DFT results

- reaction SiCH3* → CH3* + Si* on Ru/Si-terminated CsCl-type RuSi(110): rev-vdW-DF2 (remark: this method missed its lab check) activation energy (Ea) relative to the adsorbed reactant state 1.44 eV
- the reaction Co(CH3CH(CH3)NCHCNCH(CH3)CH3)(iPr-dad)* → Co(iPr-dad)* + CH3CH(CH3)NCHCNCH(CH3)CH3* on Co/Si-terminated CoSi(100), iPr-dad: 1,4-diisopropyl-1,4-diazabutadiene: RPBE//rev-vdW-DF2 (remark: the saddle has no imaginary mode on a rigid slab; close to its periodic image, so may depend on the cell's size; the barrier may be too low, as DFT didn't follow the whole path) activation energy (Ea) relative to the adsorbed reactant state 0.99 eV
- Cl elimination from adsorbed cyclo[CH(SiCl)CHCHCHCH] to adsorbed cyclo[CH(Si)CHCHCHCH] plus adsorbed Cl on the Si-terminated TaSi2(10-12) surface: optB88-vdW//rev-vdW-DF2 (remark: the same calculation in rev-vdW-DF2 missed its lab check) activation energy (Ea) relative to the adsorbed reactant state 0.44 eV
- surface reaction HCN_ads → CH_ads + N_ads on single-crystal Rh(111): rev-vdW-DF2 (remark: this method missed its lab check) activation energy (Ea) relative to the adsorbed reactant state 0.85 eV, ETS relative to the gas-phase reactant -0.68 eV
- decomposition of chemisorbed or physisorbed CH2CHCH to surface-bound CHCHCH and H on Al/Ni-terminated NiAl(110): RPBE//rev-vdW-DF2 activation energy (Ea) relative to the adsorbed reactant state 0.71 eV
- the reaction WF4* → WF3* + F* on W(110): rev-vdW-DF2 (remark: this method missed its lab check) activation energy (Ea) relative to the adsorbed reactant state 0.67 eV, ETS relative to the gas-phase reactant -3.67 eV
- reaction C2H2* → 2 CH* on Al-terminated γ-TiAl(110): optB88-vdW//rev-vdW-DF2 (remark: the same calculation in rev-vdW-DF2 missed its lab check) activation energy (Ea) relative to the adsorbed reactant state 0.29 eV, ETS relative to the gas-phase reactant -2.31 eV
- surface reaction SiCl2_ads → SiCl_ads + Cl_ads on single-crystal Mo(110): optB88-vdW//rev-vdW-DF2 (remark: the same calculation in rev-vdW-DF2 missed its lab check; further bonds break past the saddle) activation energy (Ea) relative to the adsorbed reactant state 0.00 eV, ETS relative to the gas-phase reactant -2.98 eV